compound, symmetry, measured, theory, remark, heat of formation [eV atom⁻¹]
spinel V3O4, -, -, rev-vdW-DF2, doubtful: it includes the strain energy of another functional's geometry, -2.22
GeSb2S4, "I-4m2, No. 119", -, RPBE, doubtful: it includes the strain energy of another functional's geometry, -0.06
CsRbAgInF6, "F-43m, No. 216", -, PBE, doubtful: it includes the strain energy of another functional's geometry, -2.34
WMo3O8, "R-3, No. 148", -, LAK, doubtful: it includes the strain energy of another functional's geometry, -2.07
Cd4S2SeTe, P3m1, -, PBE, -, -0.56
GeSn3C4, Pmm2, -, LDA, -, 0.78
Na2Pd3Se4, "Fddd, No. 70", -, AM05, doubtful: it includes the strain energy of another functional's geometry, -0.57
HfZrO4, "P2_1/c, No. 14", -, PBE, -, -3.43
TaWMoP3, "P3m1, No. 156", -, PBE, -, -0.67
zinc-blende SiGe, "F-43m, No. 216", -, LDA, -, 0.02
ZrSiGe2, P3m1, -, PBE, -, -0.07
WMo3S8, Pmm2, -, r²SCAN+rVV10, doubtful: it includes the strain energy of another functional's geometry, -1.04
Rb2AuMnCl6, P-3m1, -, MACE-MPA-0 (machine-learned potential), -, -1.31
PbSi, "I-4m2, No. 119", -, PBEsol, -, 0.50
Tl4AgScH8, "Cmmm, No. 65", -, PET-MAD-S 1.6 (machine-learned potential), -, 0.32
moschelite (HgI), -, formation enthalpy = -121.3 kJ/mol for Hg2I2 (298 K), LDA, doubtful: it includes the strain energy of another functional's geometry, -0.46